DFT results

r²SCAN gives an In atom (bonded to 4 O; to 5 O without the defect; 2.39 Å from the defect) at an O vacancy (charge +2; the missing O was bonded to 3 In and 1 Zn; nearest metals In at 2.4 Å, In at 2.6 Å, Zn at 2.8 Å, In at 3.2 Å and Zn at 3.3 Å) in amorphous InGaZnO4 of low density (5.24 g/cm³) (remark: not checked against measurements; a learned potential made the glass; includes a lasting rearrangement of the glass; without the cell's charged background, about 0.2 eV higher per unit of positive charge; with the core hole its sign may differ) a ΔE$_B$(In 1s, initial state) with respect to the pristine-film In average of 0.24 eV and an initial-state In 1s core-level binding energy shift relative to the same atom in the defect-free structure of 0.23 eV.